DFT results

Q: What does r2SCAN give for monoclinic Ni₃Ag₇ (space group C2/m)?
A: The mean distance from the Ag site to its 12 nearest neighbours is 2.787 Å.

Q: What does PBEsol give for Fe2Au6Ag (space group C2/m)?
A: The mean distance from the Ag site to its 12 nearest neighbours is 2.821 Å.

Task: estimate the PBEsol result for monoclinic Co₃Ag₇ (space group C2/m).
Answer: mean distance from the Ag site to its 12 nearest neighbours 2.785 Å

Task: estimate the PBEsol result for monoclinic Mn₃Ag₅ (space group P2/m).
Answer: mean distance from the Ag site to its 12 nearest neighbours 2.820 Å

Q: What does r2SCAN give for monoclinic Ag₃Cu₇ (space group C2/m)?
A: The mean distance from the Ag site to its 12 nearest neighbours is 2.668 Å.

Task: estimate the r2SCAN result for monoclinic Cu₄AgSn (space group C2/m).
Answer: mean distance from the Ag site to its 12 nearest neighbours 2.737 Å

Task: estimate the PBEsol result for monoclinic Fe₃Mn₂Pt₄Ag₃ (space group P2/m).
Answer: mean distance from the Ag site to its 12 nearest neighbours 2.730 Å